{"formula": "LiZn2AlS4", "sg": "I-4", "case": "bands: hse06, direction: fastest, kelvin: 300, field: 100, length: 50, height: 0.15", "xc": "ensemble Monte Carlo (on r2SCAN's valleys corrected by HSE06, with an input set by hand)", "remark": "with an input chosen by hand", "electron v_d,max [10⁷ cm/s]": 1.16, "E-field to attain 90% of max. electron velocity [kV/cm]": 61, "percentage fall in electron velocity from its maximum on doubling the field [%]": 11, "drift velocity of electrons in an electric field of 100 kV/cm [10⁷ cm/s]": 1.15, "electron ⟨E⟩ at 100 kV/cm [eV]": 0.133, "transient electron drift velocity averaged over the initial 50 nm at 100 kV/cm [10⁷ cm/s]": 1.24}
{"formula": "HgCd2SeS2", "sg": "I-4m2", "case": "bands: hse06, direction: fastest, kelvin: 300, field: 100, length: 50", "xc": "ensemble Monte Carlo (on r2SCAN's valleys corrected by HSE06)", "electron v_d,max [10⁷ cm/s]": 2.06, "E-field to attain 90% of max. electron velocity [kV/cm]": 25, "transient electron drift velocity averaged over the initial 50 nm at 100 kV/cm [10⁷ cm/s]": 3.50, "μ_e along the field (Monte Carlo) [cm2/V·s]": 870}
{"formula": "BaZnOS", "sg": "Cmcm", "case": "bands: hse06, direction: fastest, kelvin: 300, field: 100, length: 50", "xc": "ensemble Monte Carlo (on r2SCAN's valleys corrected by HSE06)", "electron v_d,max [10⁷ cm/s]": 1.62, "E-field to attain 90% of max. electron velocity [kV/cm]": 210, "drift velocity of electrons in an electric field of 100 kV/cm [10⁷ cm/s]": 0.77, "electron ⟨E⟩ at 100 kV/cm [eV]": 0.051, "transient electron drift velocity averaged over the initial 50 nm at 100 kV/cm [10⁷ cm/s]": 0.74, "μ_e along the field (Monte Carlo) [cm2/V·s]": 94}
{"formula": "Mg2In4Se3S5", "sg": "Cm", "xc": "ensemble Monte Carlo (on r2SCAN's valleys corrected by HSE06)", "electron v_d,max [10⁷ cm/s]": 1.16, "E-field to attain 90% of max. electron velocity [kV/cm]": 120, "μ_e along the field (Monte Carlo) [cm2/V·s]": 130, "electron ⟨E⟩ at 100 kV/cm [eV]": 0.089, "transient electron drift velocity averaged over the initial 50 nm at 100 kV/cm [10⁷ cm/s]": 0.88, "drift velocity of electrons in an electric field of 100 kV/cm [10⁷ cm/s]": 0.93}